DFT results

an extra Cl atom in amorphous TaN, mean over cells, most stable site half filled in equilibrium with ideal Cl2 gas by r2SCAN (remark: not checked against measurements; a most stable site has a host atom moved to another place, and a lower one may have been missed; the glass itself settled at a site, which makes this unsure; a learned potential made the glass) -> log10 of the gas pressure in bar at 25 °C -14.3, log10 of the gas pressure in bar at 100 °C -9.5, log10 of the gas pressure in bar at 400 °C -1.1